DFT results

InAl2As3 (Cmc2_1, No. 36); HSE06 with spin-orbit coupling; linear-in-k spin-splitting parameter of the conduction band edge from HSE06: 0.05 eV Å; Rashba contribution to the spin texture at the conduction band edge (HSE06): 92 %; proportion of conduction band edge spin polarization along one axis, HSE06 hybrid functional: 76 %; overall uniaxial spin fraction at the conduction band minimum in HSE06: 76 %; valley splitting Δv of the valence band edge at the HSE06 level: 0.000 meV; HSE06+SOC band gap indirectness (E_dir − Eg): 0.00 eV
RaSnO3 (Pm-3m, No. 221); HSE06 with spin-orbit coupling; linear-in-k spin-splitting parameter of the conduction band edge from HSE06: 0.00 eV Å; Rashba contribution to the spin texture at the conduction band edge (HSE06): 0.00 %; valley splitting Δv of the valence band edge at the HSE06 level: 0.000 meV; HSE06+SOC band gap indirectness (E_dir − Eg): 0.00 eV